Simulation summary

According to DD-PBE0 on HSE06 geometries, As on Ga's site next to Be on Ga's site in zinc-blende GaAs [F-43m] (charge 0, spin 1/2, about Cs symmetry) has an integrated spin density summed over all As sites of 0.83 electrons, an integrated spin density summed over all Be sites of 0.01 electrons and an integrated spin density summed over all Ga sites of 0.15 electrons.